Task: estimate the DFT-r2SCAN result for orthorhombic W-Ru-Rh-Pt compound WRuRhPt (Pmmm).
Answer: density of states at the Fermi level with spin-orbit coupling 0.78 per eV per atom and E_coh (SOC) 6.21 eV atom⁻¹